Computed values

Task: estimate the HISS result for C on the Al site in α-Al2O3 (net spin 1 μB at charge +2 and 0 μB at charge +1) (remark: such values missed their lab check).
Answer: E_em^vert (e⁻ capture, initial q = +2) 6.61 eV and vertical optical transition energy for hole ionization at q = +2 2.83 eV

Q: What does rev-vdW-DF2 give for H loss from W(CH3)6* to form W(CH2)(CH3)5* and H* on the Si-terminated (112) facet of tetragonal-phase WSi2 already carrying 14.5 Si adatoms per nm² (1.24 nm² cell) (remark: this method missed its lab check on clean surfaces' barriers; the search may have missed a lower arrangement of the layer; a lower path, on which other bonds change too, may exist; the barrier may be too low, as DFT didn't follow the whole path)?
A: The transition-state energy referenced to the vapor-phase reactant is 1.31 eV.

Q: What does B3LYP-D4/C-PCM give for the third intermediate in the aqueous cleavage of the Si-O bond of SiF3-OSi(OH)3 (a cluster model of SiO2) by H2O2 (keeping its O-O bond) (3 further explicit waters, etchant at 1 mol/L, associative path; at this point: adduct)?
A: The length of the Si–O bond to the leaving group is 1.975 Å.

Task: estimate the PBEsol result for the band of the scissor of CH2 bonded to C and Ru (mixed with the antisymmetric deformation of CH3 bonded to Pt; C-C stretch of CH2 bonded to C and Ru; one mode per cell) at the reacting site after the step Pt(MeCp)Me3 → C9H15Pt* + H* (Pt(MeCp)Me3 dissociates at a C-H bond of the ring's methyl) on bare ruthenium (0001) substrate (1.0 nm² cell) (remark: such values missed their lab check in r2SCAN+rVV10; the product may have lower forms).
Answer: harmonic frequency 1405 cm⁻¹

Q: What does r2SCAN give for CdTe (F-43m) with Sb on 3.12% of the Te sites (4.5×10²⁰ cm⁻³) (periodic array of neutral dopants, at the undoped r2SCAN+rVV10 lattice, no spin-orbit coupling) (remark: the same calculation in HSE06 missed its lab check)?
A: The Burstein–Moss shift ΔE_BM (undoped host, rigid bands, same hole concentration) is 0.247 eV, the rigid-band optical mass of the undoped host at the same hole density is 0.614 m_0 and the bare plasma frequency ω_p of the pristine host under rigid-band p-type doping to the same carrier density is 1.01 eV.

Q: What does r2SCAN ΔSCF on r2SCAN+rVV10 geometries give for an O atom (in CH2O; bonded to H and C; donating an H bond to O) of reacted HCOOH (split into CH2O (on W) and O (on W)) on p(2×1)-O/W(110) (0.5 ML, threefold hollow) (coverage 0.88 per nm²) (remark: its lab check passed, but had no case like this; other products may be lower)?
A: The E_B(O 1s) (E_F = 0, calibrated to one experimental line) is 532.11 eV.

Q: What does TASK give for a regular Si-Si bond with an added F atom near the SiO2/Si0.5Ge0.5(001) interface, Si0.5Ge0.5 strained to Si (1.6 Å into the Si0.5Ge0.5 from interface 1) (remark: one site in one model; its depth differs with its charge; the same calculation in HSE06 missed its lab check)?
A: The E(+1/-1) − E_V, with E_V of Si0.5Ge0.5 is 0.08 eV.

Task: estimate the HISS result for substitutional Ga on an Hf site near the amorphous HfO2/amorphous InGaZnO4 interface (0.6 Å into the amorphous HfO2 from interface 2, at a site bonded to 8 O) (remark: one site in one model; a metastable level in HSE06; involves a charge at which the stack's own anions bond to each other; the same calculation in HSE06 missed its lab check).
Answer: (+1/0) charge transition level above the VBM of amorphous InGaZnO4 2.27 eV

Q: What does r2SCAN give for Zn impurity at the Sigma 11 (332) symmetric tilt boundary about [1-10] in fcc Cu (substituting on the most compressed Cu site, one solute atom per 1.20 nm²) (remark: this method missed its lab check)?
A: The solute binding energy relative to a substitutional site in bulk Cu, negative if bound is 0.02 eV.

Q: What does r2SCAN+rVV10 with HSE06 band edges give for Ru on the Cd site in cubic ordered Mg0.75Cd0.25Te in P-43m (an ordered alloy) (remark: spin-orbit coupling matters here, and is left out; less sure for a partly filled d or f shell; the host's gap may be too narrow)?
A: The (+2/+1) level relative to the valence band maximum is 0.44 eV, the (+2/+1) level's depth below the conduction band minimum is 2.32 eV, the (+1/0) level relative to the valence band maximum is 0.87 eV, the donor ionization energy (+1/0) is 1.88 eV, the acceptor ionization energy (0/-1) is 1.84 eV and the (0/-1) level's depth below the conduction band minimum is 0.92 eV.

Task: estimate the DLPNO-CCSD(T)/CBS//B3LYP-D4 plus ωB97M-V/SMD solvation result for the breaking of the Si-O bond in a cluster model of SiO2, SiF3-OSiH3, on reaction with HF2⁻ in the aqueous phase (1 further explicit water, etchant at 1 mol/L, associative path) (remark: this method missed its lab check; no saddle was found, so a constrained structure stands in for it; with so few waters the separated reactants lie too high, so the etchant seems too reactive).
Answer: activation free energy ΔG‡ from the isolated reactants to TS1 at 25 °C (H transfer with formation of the Si-F bond) 30.6 kJ/mol

Task: estimate the r2SCAN ΔSCF on r2SCAN+rVV10 geometries result for an Al atom (bonded to C and 2 Cl, and to 2 O of the surface) of intact adsorbed AlMeCl2 on OH-terminated m-HfO2(-111) (terminal OH: 2.3 nm⁻², bridging OH: 2.3 nm⁻²) (coverage 0.76 per nm²) (remark: not checked against measurements; a bond of the surface opens).
Answer: core-level Al 2p3/2 binding-energy shift (relative to Al bonded to C and 2 Cl in gaseous AlMeCl2) -2.52 eV, initial-state part of the Al 2p3/2 shift (relative to Al bonded to C and 2 Cl in gaseous AlMeCl2) -1.21 eV and final-state (screening) part of the Al 2p3/2 shift (relative to Al bonded to C and 2 Cl in gaseous AlMeCl2) -1.31 eV

Task: estimate the BEEF-vdW + harmonic transition-state theory on rescaled rev-vdW-DF2 geometries and vibrations result for outward diffusion of H at the Al-terminated θ-CuAl2(001) surface (1.4 H atoms/nm², from its most stable site 2.15 to 5 Å deep to that up to 2.15 Å deep, no tunneling) (remark: not checked against measurements).
Answer: log₁₀[k(200 °C)/s⁻¹] 10.2, log₁₀[k(300 °C)/s⁻¹] 10.8 and log₁₀[k(400 °C)/s⁻¹] 11.1

Q: What does RPBE on r2SCAN geometries give for Fe diffusing by the vacancy mechanism in hexagonal NbN in P-6m2 (on N's site, paired with a vacancy of N) (remark: the same calculation in r2SCAN missed its lab check)?
A: The extrinsic diffusion activation energy (fixed vacancy concentration) is 1.16 eV.

Q: What does harmonic transition-state theory on rev-vdW-DF2 give for cyclo[CH(SiI3)CHCHCHCH]* dissociation to (Cp)* and SiI3* over Si-terminated C49 TiSi2(021) (indexed with a < c < b) (remark: this method missed its lab check on barriers; the surface itself rearranges; an adsorbate has partly split)?
A: The log10 of the reverse rate constant in s⁻¹ at 300 °C, per site at unit coverages is -1.7.

Q: What does HSE06 on r2SCAN+rVV10 geometries give for a bilayer of WSSe (Se-W-S from the bottom) on WSSe (S-W-Se from the bottom) in AbA BcB stacking (at -4% biaxial strain, sites lettered from the bottom, anions in capitals) (remark: not checked against measurements)?
A: The valence band maximum at the K point with respect to the top-surface vacuum level is -6.082 eV, the projected weight of the highest-energy valence band state on layer 1 from the bottom is 1 %, the projected weight of the highest-energy valence band state on layer 2 from the bottom is 99 %, the conduction band edge at a fraction 0.53 of the path from Γ to K with respect to the vacuum level above the slab is -4.135 eV, the layer 1 character of the conduction-band minimum (bottom layer = 1) is 54 % and the layer 2 character of the conduction-band minimum (bottom layer = 1) is 46 %.

Task: estimate the ωB97M-V/C-PCM//B3LYP-D4 result for cleavage of the Si-Si linkage in the Si cluster model SiH3-SiH3 by aqueous F⁻ (4 further explicit waters, etchant at 1 mol/L, associative path) (remark: this method missed its lab check; no saddle was found, so a constrained structure stands in for it).
Answer: G_rel of the second TS (Si–Si bond rupture, 25 °C, zero at the isolated reactants) 81.4 kJ/mol and Gibbs free energy of TS3 (Si-O bond formation) relative to the separated reactants at 25 °C 79.8 kJ/mol

Q: What does HSE06 give for C_i defect near the interface of nitrided SiO2 on the (11-20) face of 4H-SiC (0.9 Å into the amorphous SiO2 from interface 2, bonded to 1 N at charge +2, bonded to 1 H + 1 O + 2 Si at charge -2) (remark: one site in one model; one charge is only metastable; includes a wider rearrangement of the stack; the defect moves or rebonds away from this site; this method missed its lab check)?
A: The E(-1/-2) − E_V in terms of the 4H-SiC valence band edge is 3.63 eV, the (-1/-2) level below E_C of 4H-SiC is -0.49 eV, the (-1/-2) charge transition level above the VBM of amorphous SiO2 is 6.22 eV and the E_CBM(a-SiO2) − ε(-1/-2) is 1.25 eV.

Q: What does r2SCAN molecular dynamics give for the recoil ejection of MoBr from the surface of (110)-oriented molybdenum with 3.6 × 10¹⁴ bromine atoms/cm² added to its bare surface (kick along the outward normal to the group MoBr as a whole with ligands that it shared with its neighbours, which has 10 Mo-Mo and 2 Br-Mo bonds to the surface and whose Mo lies 2.07 Å below the highest atom, 0.84 nm² cell at 0 K, one trajectory after a recoil of 9.744 eV)?
A: The largest force drawing MoBr back toward the surface is 3.53 eV/Å, the distance risen by the MoBr when the restoring force peaks is 1.04 Å, the ejection angle from the surface normal as the MoBr clears the surface is 4 degrees, the parallel kinetic energy E_∥ of MoBr on clearing the surface is 0.00 eV, the internal kinetic energy of MoBr at the moment of escape is 0.60 eV and the kinetic energy of the substrate when the MoBr group clears the surface is 0.61 eV.

Q: What does HSE06 give for Mg on the Zr site next to Nb on the Zr site in monoclinic ZrO2 (charge -2, spin 1/2, about C1 symmetry, nucleus: Zr with 7 O at 2.06 to 2.28 Å, 3.44 Å from the atom with the most spin)?
A: The Voronoi spin population of the atom is 0.007 electrons, the site-projected net spin of s character (PAW sphere) is 0.002 electrons and the atomic d spin population ρ_d (PAW sphere) is 0.005 electrons.

Task: estimate the r2SCAN + transition-state theory result for interstitial hydrogen in amorphous InGaZnO4 quenched at 270 K/ps (168-atom sample no. 1) (remark: a learned potential made the glass; not checked against measurements).
Answer: H/D diffusivity ratio, D_H/D_D, at 100 °C 2.7, H/D diffusivity ratio, D_H/D_D, at 200 °C 2.0 and H/D diffusivity ratio, D_H/D_D, at 300 °C 1.8

Task: estimate the HISS result for an O-site vacancy next to H at an interstitial site in ordered Hf0.5Zr0.5O2 in Pc (on the O site with 2 Hf + 1 Zr neighbours at a mean 2.11 Å, net spin 1 μB at charge +2 and 0 μB at charge +1, in a metastable form at charge +1) (remark: one charge is never the lowest (negative U); the pair isn't bound at some charges; the host also self-traps holes; such values missed their lab check).
Answer: vertical optical emission energy, defect to valence band, charge +1 before capture 3.71 eV and vertical optical transition energy for hole ionization at q = +2 5.70 eV

Task: estimate the LAK on r2SCAN geometries result for a Zn atom (bonded to 5 O; 3.09 Å from the defect) at an O vacancy with one H 2.1 Å away (charge -1; as H on metal; the missing O was bonded to 3 In and 1 Zn; the metals nearest to the vacant site are Zn at 1.7 Å, In at 1.7 Å, In at 2.1 Å, In at 2.6 Å and Zn at 3.6 Å) in amorphous indium gallium zinc oxide with an atomic ratio of In:Ga:Zn = 2:1:2 (remark: such values missed their lab check; a learned potential made the glass; it may ionize in a larger cell; metals trap two of the electrons, and in HSE06 such forms are almost never as stable as charge +1; the sign means little, as η is near 1).
Answer: zinc-67 quadrupolar coupling C_Q 19.5 MHz

Task: estimate the detailed balance with unit sticking on optB88-vdW//rev-vdW-DF2 result for adsorbed CO2 on Si/Ti-terminated Ti5Si3(0001) (remark: the same calculation in rev-vdW-DF2 missed its lab check on binding energies; the program warned about an electronic state).
Answer: lg(k_des/s⁻¹) at T = 200 °C -7.3, lg(k_des/s⁻¹) at T = 300 °C -3.2 and lg(k_des/s⁻¹) at T = 400 °C -0.3

Q: What does PBEsol on r2SCAN geometries give for an extra Al atom in amorphous GeSe2 (mean over cells' lowest sites) (remark: not checked against measurements; a learned potential made the glass; the guest binds to a flaw of the glass in some cells; a charge between them is left out, as it didn't stay on the guest; inside a band)?
A: The (+3/+1) level relative to the valence band maximum is -0.47 eV.

Q: What does PBEsol on r2SCAN geometries give for diffusion of interstitial Sn in tetragonal IrO2 in P42/mnm (remark: not checked against measurements)?
A: The migration energy along [001] is 0.82 eV, the migration barrier in all three dimensions is 1.89 eV, the solution energy at the highest saddle point, relative to bulk Sn is 5.48 eV, the energy of the true interstitial relative to the lowest-energy configuration, in which it occupies a host site is 0.00 eV and the diffusion barrier between interstitial sites, excluding paths that rest on a host atom's site is 0.82 eV.

Task: estimate the r2SCAN+rVV10 result for tetragonal P42/nmc HfO2 with Al substituting 12.5% of the cation sites and charge-compensating vacancies on 3.12% of the O sites (clamped to the polar phase's (111) plane at +2% biaxial strain, in its own lowest orientation, one quasi-random Hf28Al4O62 cell) (remark: this method missed its lab check; the monoclinic phase is strongly distorted; the tetragonal cell is distorted, and is tetragonal only on average).
Answer: energy relative to the monoclinic film -55.7 meV per formula unit

Q: What does RPBE give for hexagonal TaN in P-62m (ε-phase structure, in tension along [2-1-10], other stresses relaxed) (remark: not checked against measurements)?
A: The engineering strain corresponding to the ideal tensile strength is 20 %.

Task: estimate the HISS result for an Al vacancy near the interface of SiO2 on polar Al0.25Ga0.75N surfaces (3.1 Å into the Al0.25Ga0.75N from interface 1, the metal face, (0001), of Al0.25Ga0.75N against SiO2, at a site bonded to 4 N) (remark: one site in one model; not converged with the cell's size; the same calculation in HSE06 missed its lab check).
Answer: E(-1/-2) − E_V, with E_V of Al0.25Ga0.75N 2.40 eV

Task: estimate the transition-state theory on rev-vdW-DF2//r2SCAN+rVV10 result for the etch step (*O)3Si(OH) + HF(g) → (*O)3SiF + H2O(g) (HF replacing OH) on OH-covered amorphous SiO2 (4.1 nm⁻²) (at a site where one Si atom starts bonded to O at 1.60, O at 1.63, O at 1.64, O at 1.64 Å, 1.45 nm² cell) (remark: r2SCAN+rVV10 missed its lab check on barriers; one patch of a glass that a learned potential made; one site of one small amorphous model; the surface is metastable, as it has a lower form).
Answer: log10 of the unimolecular rate constant in s⁻¹ at 25 °C, adsorbed state to transition state -7.9, log10 of the unimolecular rate constant in s⁻¹ at 250 °C, adsorbed state to transition state 0.8 and log10 of the unimolecular rate constant in s⁻¹ at 600 °C, adsorbed state to transition state 5.3

Task: estimate the DLPNO-CCSD(T)/CBS//B3LYP-D4 plus ωB97M-V/SMD solvation result for the aqueous-phase reaction of OH⁻ with SiH(SiH3)2-SiH3 (Si cluster model) that breaks the Si-Si bond (2 further explicit waters, etchant at 1 mol/L, associative path) (remark: this method missed its lab check).
Answer: ΔG(separated reactants → reactant complex) at 25 °C 32.5 kJ/mol, ΔG_TS1 relative to the sum of the isolated reactants (Si–O bond making, T = 25 °C) 45.7 kJ/mol, Gibbs free energy at 25 °C of adduct intermediate Int1 referenced to the infinitely separated reactants 27.5 kJ/mol, G_rel of the second TS (Si–Si bond rupture, 25 °C, zero at the isolated reactants) 54.5 kJ/mol, relative Gibbs energy ΔG of INT2 (bond cleaved, incoming group bound to the central atom, 25 °C, separated reactants as zero) 42.1 kJ/mol and G(TS3, H transfer) − G(isolated reactants) at 25 °C 44.1 kJ/mol

Task: estimate the HSE06 result for a Si dangling bond (backed by two O and one Si) with added F near the interface of SiO2 on Si(001) (model 2) (0.9 Å into the amorphous SiO2 from interface 1) (remark: one site in one model).
Answer: net spin magnetic moment in charge state 0 0.00 μB, shortest bond distance from the F atom, to a neighbouring Si, charge state 0 1.596 Å and IAO atomic charge of F for the defect in charge state 0 -0.55 e